Simulation summary

* single layer Ge2SSe of SnS type (upper: Ge and S, lower: Ge and Se), structure relaxed starting from a polar configuration: LDA (remark: not checked against measurements) cation effective charge over the full polar displacement 5.4 e